formula & symmetry & case & theory & remark & result \\
\hline
HgCaGe & P4/nmm & - & r2SCAN & - & volume 24.2 Å³ per atom \\
Ni$_4$CaSrF$_{12}$ & C2/m & +1% isotropic strain within the (001) plane & PBEsol & - & volume 13.2 Å³ per atom \\
ordered Ta$_{0.5}$Nb$_{0.5}$Mo & Pmmm & -2% isotropic strain within the (010) plane & HSE06 & - & density of states within about 0.2 eV of the Fermi level 0.590 states/eV per atom; mean Fermi velocity 7.336 10⁵ m/s; energy relative to the unstrained cell 12.15 meV/atom; mean in-plane stress, positive in tension -6.499 GPa \\
Ge7C & Pm & - & SevenNet-0 (machine-learned potential) & doubtful: it relaxed to a cell whose proportions differ from the given one's by over 8% & elastic Debye temperature 234.4 K \\
C$_{22}$H$_{12}$N$_2$O$_2$S & P-1 & at p = 1 GPa & AK13 & doubtful & mean electron effective mass 6.59 electron masses \\
MnBa$_2$P$_2$O$_8$ & C2/m & +1.6% isotropic strain within the (001) plane & GAM & - & net magnetic moment 0.38 μB per atom \\
CeSeF & P6$_3$/mmc & - & PBEsol & - & net magnetic moment 0.33 μB per atom \\
ordered Cu$_2$Te$_{0.5}$Se$_{2.5}$ & I4/m & - & MACE-MPA-0 (machine-learned potential) & - & bulk modulus 76 GPa \\
HfTi3C3Si & R3m & - & HSE06 & - & density of states within about 0.2 eV of the Fermi level 0.239 states/eV per atom \\
ZrFePt4 & F-43m & - & PBEsol & - & volume 16.4 Å³ per atom \\
MgGeN$_2$ & R-3m & - & PBEsol & - & volume 13.7 Å³ per atom \\
SnZn$_6$Sc$_6$Ge$_2$ & C2/m & - & r2SCAN & - & mean distance from the Ge site to its 2 nearest neighbours 2.677 Å \\
TaCsSb$_2$O$_8$ & C2/m & - & r2SCAN & - & calculated smallest direct gap 3.002 eV \\
CuRuCa$_2$O$_6$ & R3 & - & PBEsol & - & volume 11.2 Å³ per atom \\
TiCoScSi$_2$ & C2/m & +3% biaxial strain parallel to (100), zero out-of-plane strain & PET-OMat-S (machine-learned potential) & - & energy relative to the unstrained cell 25.33 meV/atom; mean in-plane stress, positive in tension 8.417 GPa \\
hexagonal La2O3 & P-3m1 & +2% uniaxial strain along [11-20] & PBEsol & doubtful & hole mass (harmonic mean over directions) 1.485 m_e \\